Computed values

crystal; space group; system; method; remark; result
Si2Cl6(ads) → SiCl2SiCl3(ads) + Cl(ads) on acac-precovered (2.6 nm⁻²) Co/Si-terminated CoSi(100); -; 1.56 nm² cell, acac: acetylacetonate; rev-vdW-DF2; getting through the layer probably has a higher barrier; "Si-Cl distance in the transition state (breaking bond) 2.62 Å; magnitude of the transition state's imaginary frequency (rigid slab) 68 cm-1; net Bader charge on the adsorbate in the transition state -0.84 e; zero-point correction to the forward barrier -0.03 eV"
elementary step cyclo[CH(O)CHCH2CH2CHCH]* → cyclo[CH(O)CHCHCH2CHCH]* + H* on the Ir(100) surface; -; -; harmonic transition-state theory on optB88-vdW//rev-vdW-DF2; the same calculation in rev-vdW-DF2 missed its lab check on barriers; "log10 of the forward rate constant in s⁻¹ (200 °C) 8.8; log10 of the forward rate constant in s⁻¹ (300 °C) 9.5; log10 of the forward rate constant in s⁻¹ (400 °C) 10.0; log10 of the backward rate constant in s⁻¹ (300 °C, per site at unit coverages) 4.4"
NH2/H-terminated Si(100)-(2×1) (one of each per dimer, all NH2 on the same side of the dimer row); -; "O atom (bonded to 2 Si of the surface; O-surface Si 1.63 to 1.71 Å) of reacted RuO4 (split into ORu (on Si) and 3 × O (on Si)), coverage 0.85 per nm²"; HSE06 ΔSCF on r2SCAN+rVV10 geometries; "its lab check passed, but had no case like this; other products may be lower"; core-level O 1s binding energy (from the vacuum level of the adsorbate-free surface, calibrated to one measured line) 534.92 eV
Ge(111) with a monolayer of H (one on each outermost Ge atom); -; etch step (*Ge)SiH2F + HF(g) → *GeH + SiH2F2(g) (HF breaking the last Si-Ge back bond), 1.25 nm² cell; r2SCAN+rVV10; -; "zero-point correction to the activation barrier (from the adsorbed state) -0.11 eV; zero-point correction to the transition-state energy (relative to the separated reactants) -0.05 eV; zero-point correction to the adsorption energy before reaction 0.06 eV; zero-point correction to the reaction energy (from the separated reactants to the separated products) 0.02 eV"
bcc-W Σ17(530)[001] STGB (solute: Si); -; interstitial, 1.14 solute atoms per nm²; PBEsol+SOC + Landauer transport; "the same calculation in r2SCAN missed its lab check on pure metals' clean boundaries; may not be converged"; "specific resistance added to the clean boundary's -0.030 fΩ m²; specific resistance 1.59 fΩ m²; mean electron reflection probability 55.5 %; Landauer conductance per area 0.3479 ×10¹⁵ S/m²"
(101) surface of α-cristobalite SiO2 with 4.9 Q³ silanols per nm²; -; "reaction O-B(NMe2)2* + H2O → O-B(NMe2)(OH)* + HNMe2 (co-reactant's ligand exchange; following O-H* + B(NMe2)3 → O-B(NMe2)2* + HNMe2; the grafted B is bonded to one O of the surface), 1.63 nm² cell"; HSE06-D3(BJ)//r2SCAN+rVV10; not checked against measurements; "adsorption energy before reaction (negative if bound) -0.74 eV; reaction energy (from the separated reactants to the separated products) -0.25 eV; reaction energy (from the separated reactants to the separated products, at the best site found) -0.55 eV; reaction energy (from the separated reactants to the adsorbed products, before desorption) -0.86 eV; desorption energy of the gaseous product 0.61 eV"
cubic AlMo3; No. 223; B interstitial defect (B_i), most stable site, B next to 5 Mo and 2 Al, B taken from B2H6 with release of H2; r2SCAN+rVV10 on rescaled r2SCAN geometries; not checked against measurements; "solution energy (without zero-point energy) 2.57 eV; solution energy (with zero-point energy from r2SCAN) 2.24 eV"
polar orthorhombic (Pca21) ZrO2 with Sn on 6.25% of the cation sites; -; clamped to the polar phase's (001) plane at 0% biaxial strain, in its own lowest orientation, one quasi-random Zr30Sn2O64 cell; GGA-PBEsol; not checked against measurements; calculated band gap (counting any defect levels) 3.56 eV